Computed values

When the (010) surface of Ga2InP2As (Imm2) (18.0 Å film) is calculated with HSE06@PBE, the electron affinity is 4.19 eV. When Ge1 Sb1 Sc1 Se5 Sn1 (#156) is calculated with HSE06 (remark: doubtful: it includes the strain energy of another functional's geometry), the mixing enthalpy with respect to P3m1 ScGe2SbSe5 and P3m1 ScSn2SbSe5 is 2.462 meV per atom. We ran PBE on a (11-20)-oriented C2 Ge3 Si3 surface (#156) (6.7 Å thin film) and found that its electronic density of states near the Fermi level (within about 0.2 eV) is 0.231 states/eV per atom. We ran PET-OMAD-S (machine-learned potential) on CuAu-ordered Ga2AsP (P-4m2) and found that its mixing enthalpy with respect to F-43m GaP and F-43m GaAs is 6.064 meV per atom. When C1 Ge1 Si2 (#160) is calculated with LDA (remark: doubtful: it includes the strain energy of another functional's geometry), the formation energy is 0.32 eV per atom. When a neutral C monovacancy (site 2 of 5) in C5 Si4 Sn1 (#160) (40-atom supercell, referenced to the pure elements) is calculated with PET-OMat-S+D3(BJ) (machine-learned potential), the E_form is -0.50 eV. We ran LDA+SOC on In incorporated on the Sn sublattice in Li1 Sn1 Sr1 (#194) (x_In = 25%) and found that its electronic density of states near the Fermi level (within about 0.4 eV) is 0.303 states/eV per atom. We ran PBE+D3(BJ) on a neutral Sn monovacancy in a sheet of SnSe2 (tin(IV) selenide) (supercell of 36 atoms at an in-plane biaxial strain of +0.5%) and found that its theoretical largest Eg near the Fermi energy is 0.339 eV and its theoretical E_LUMO − E_HOMO is 0.339 eV. We ran rVV10 on an isolated sheet of SnO (stannous oxide) (#31) (1L) and found that its IP is 5.55 eV. In experiments on SnO (P4/nmm), the ionisation energy is 4.65 eV (film, p-type, measured in air, photoelectron spectroscopy in air). When Cl incorporated on the S sublattice (site 2 of 2) in Bi1 Nb2 S4 Sb1 (#164) (1 of 16 replaced) is calculated with PBE (remark: doubtful), the energy of substitution is 0.34 eV. We ran PBEsol on Al incorporated on the Zn sublattice in Mg1 O4 Si1 Zn1 (#74) (1 of 4 replaced) and found that its theoretical largest Eg near the Fermi energy is 2.893 eV and its theoretical E_LUMO − E_HOMO is 0.000 eV. When an isolated sheet of S1 Se1 W1 is calculated with HSE06@PBE (remark: doubtful), the IP is 6.00 eV. When a (110)-oriented B2 FeCo surface (#221) (5.9 Å thin film) is calculated with PBEsol, the nearest-neighbor distance averaged over all atoms is 2.386 Å, the slab thickness between the outermost nuclei is 3.987 Å and the minimum interatomic distance is 2.347 Å. We ran r2SCAN on Fe incorporated on the Cu sublattice in Al2 Cu1 Ni1 (#8) (x_Fe = 16.7%) and found that its electronic density of states near the Fermi level (within about 0.4 eV) is 0.290 states/eV per atom, its spin polarization ratio near the Fermi energy is -10.80 %, its total magnetic moment per cell is 1.69 Bohr magnetons and its max. atomic spin moment ms is 1.814 Bohr magnetons. We ran rev-vdW-DF2 on a neutral W-on-Te antisite (next to 3 Mo) in Mo1 Se3 Te1 W1 (#156) (cell size N_atoms = 36) (remark: doubtful: the moment doesn't fit the electron count, so bands are partly filled on this k-mesh) and found that its total magnetic moment per cell is 1.241 Bohr magnetons and its max. atomic spin moment ms is 0.509 Bohr magnetons. When a neutral Bi monovacancy (4-fold site) in Bi13 O20 (#197) (33-atom supercell, Bi-rich conditions) is calculated with PBE, the E_form is 5.19 eV. We ran PBEsol on a (11-20)-oriented Se1 Sn1 Te1 surface (#156) (4.1 Å thin film) and found that its vacuum work function is 4.74 eV. We ran MACE-MPA-0 (machine-learned potential) on Cd1 Ge1 O4 Zn1 (#26) and found that its formation energy is -1.51 eV per atom. When Ge incorporated on the P sublattice (next to 2 B) in B2 Ga1 P3 (#119) (1 of 15 replaced) is calculated with MACE-MPA-0 (machine-learned potential), the energy of substitution is 0.89 eV. When Br2 Cs1 Rb1 (#123) is calculated with r2SCAN, the bulk elastic modulus is 16 GPa. When a (010)-oriented surface of sinoite (disilicon dinitride oxide) (11.1 Å thin film) is calculated with HSE06, the theoretical band gap Eg is 4.47 eV. We ran PBE+D3(BJ) on the (0001) surface of K2O (P-3) (4.5 Å film) and found that its theoretical band gap Eg is 0.53 eV. We ran PBEsol on a neutral Cl interstitial in B1 rubidium chloride (cell size N_atoms = 32) and found that its max. atomic spin moment ms is 0.324 Bohr magnetons. We ran PBE+D3(BJ) on an isolated sheet of Se4 Sn1 Ti1 (#10) (4-layer) and found that its nearest-neighbor distance averaged over all atoms is 2.592 Å, its out-of-plane distance between the outermost atoms is 20.94 Å and its mean interlayer spacing ⟨d⟩ is 5.924 Å. We ran LDA on a (110)-oriented C1 Hf1 N2 Zr2 surface (#107) (4.6 Å thin film) and found that its electronic density of states near the Fermi level (within about 0.2 eV) is 0.360 states/eV per atom. When a (100)-oriented rutile tungsten(IV) oxide surface (#136) (7.4 Å thin film) is calculated with PBEsol, the vacuum work function is 6.07 eV. When WO2 (P21/c) is measured, the work function is 4.95 eV. When Sb incorporated on the S sublattice in a sheet of WS2 (tungsten disulphide) (biaxial ε∥ = -2%, doping level 1 in 24) is calculated with RPBE (remark: doubtful), the vacuum work function is 5.29 eV. We ran PBE on a neutral O vacancy (site 3 of 3) in SiO2 (Ima2) (36-atom cell, O-rich) (remark: doubtful: it includes the strain energy of another functional's geometry) and found that its E_form is 4.95 eV. We ran LDA on a (010)-oriented Nb1 O4 Ti1 surface (#65) (10.0 Å thin film) and found that its nearest-neighbor distance averaged over all atoms is 1.914 Å, its slab thickness between the outermost nuclei is 9.246 Å and its minimum interatomic distance is 1.808 Å. When Al2 As5 B3 In1 Sb1 (#8) is calculated with PBEsol, the volume is 19.5 Å^3/atom. When Ag1 Co1 Fe2 (#47) is calculated with PBE, the formation energy is 0.23 eV per atom. When Bi substituting for Sb in Na3Sb (Cmcm) (under -1.2% of biaxial strain in the (11-20) plane, 1 in 8) is calculated with LDA (remark: doubtful: it includes the strain energy of another functional's geometry), the energy of substitution is 0.10 eV.